r²SCAN with spin–orbit coupling gives Ca2Cl8NaY (No. 10) a band gap Eg including spin-orbit coupling (r2SCAN) of 5.29 eV.